- CaPdH6 (R-3m): HLE17 harmonic mean of the directional hole effective masses 0.439 m₀
- As2Cd2Ge2P2PbSn (P1), -0.8% (100) biaxial strain: rVV10 N(E) within ~0.2 eV of EF 0.111 states/eV per atom
- SSe3Zn4 (P-43m): r²SCAN formation energy -0.9 eV per atom
- GePdTi (F-43m), -0.75% (110) biaxial strain: HSE06 computed minimum vertical band gap 2.014 eV, E_strained − E_unstrained 1.516 meV per atom, mean in-plane stress σ∥ (positive = tensile) -2.040 GPa
- Au2InPd (P4/mmm): HSE06 bulk modulus 137 GPa
- RbLiMg3O4 (Cm), on the lattice of RbLiCd3O4: HSE06 computed band gap 4.1 eV
- AuBaCaSb (F-43m): WC formation energy -0.9 eV per atom
- InAl5As3P3 (P3m1), -3% biaxial strain in the (0001) plane: r²SCAN lowest ω_opt(Γ) (< 0 if imaginary) 38.41 1/cm